DFT results

r2SCAN meta-GGA gives VCrLi₂O₄ in C2/m an average chromium spin moment with its induced spin polarisation included of 2.87 Bohr magnetons and an average vanadium spin moment with its induced spin polarisation included of 1.87 Bohr magnetons.

r2SCAN meta-GGA gives Y3VPt12 in P4/mmm an average vanadium spin moment with its induced spin polarisation included of 0.91 Bohr magnetons.

r²SCAN+U predicts that SnZrMnO₆ in P4₂nm has an average manganese spin moment with its induced spin polarisation included of 3 Bohr magnetons.

r2SCAN meta-GGA predicts that SnScSr₂O₆ in Fm3̄m has an average oxygen spin moment with its induced spin polarisation included of 0.17 Bohr magnetons.

r2SCAN meta-GGA gives RbRuF6 in R-3m an average ruthenium spin moment with its induced spin polarisation included of 3 Bohr magnetons.

r²SCAN+U predicts that VMnCuO₄ in Cmcm has an average manganese spin moment with its induced spin polarisation included of 5 Bohr magnetons.

r2SCAN meta-GGA gives GaMnTl₂O₆ in P1 an average manganese spin moment with its induced spin polarisation included of 4 Bohr magnetons.

r2SCAN meta-GGA gives La3Sc4Ga4 in Immm an average scandium spin moment with its induced spin polarisation included of 0.56 Bohr magnetons.

r2SCAN meta-GGA gives CrKTeO₆ in P312 an average chromium spin moment with its induced spin polarisation included of 1 Bohr magnetons.

r2SCAN meta-GGA gives Fe₂SrSi₂ in I4/mmm (remark: With all its spins parallel, the crystal lies 32 meV per spin above this order in r2SCAN, which is far less than in the model. So its spins don't follow the model, and none of these values can be relied on) an average iron spin moment with its induced spin polarisation included of 1.99 Bohr magnetons.

r²SCAN+U gives VAlO₃ in Pnma an average vanadium spin moment with its induced spin polarisation included of 2 Bohr magnetons.

r2SCAN meta-GGA predicts that MoCrRb₂N₄ in R3 has an average chromium spin moment with its induced spin polarisation included of 1.67 Bohr magnetons.

r²SCAN+U gives AgNiCoF6 in C2/c an average nickel spin moment with its induced spin polarisation included of 2 Bohr magnetons and an average cobalt spin moment with its induced spin polarisation included of 4 Bohr magnetons.

r2SCAN meta-GGA gives MnMo₂B₂ in Immm an average manganese spin moment with its induced spin polarisation included of 2.22 Bohr magnetons.

r2SCAN meta-GGA gives Al₃CoNb₂ in P6₃/mmc an average cobalt spin moment with its induced spin polarisation included of 1.13 Bohr magnetons.

r2SCAN meta-GGA gives RuCoO₄ in P2₁/c an average cobalt spin moment with its induced spin polarisation included of 3.25 Bohr magnetons and an average ruthenium spin moment with its induced spin polarisation included of 2.04 Bohr magnetons.